{"formula": "WMoS4", "case": "sheet, +2% uniaxial strain in its plane, at right angles to a shortest lattice vector", "xc": "PET-OMat-S (machine-learned potential)", "remark": "without LO-TO splitting", "highest phonon wavenumber at q = 0 (without LO–TO splitting) [1/cm]": 444}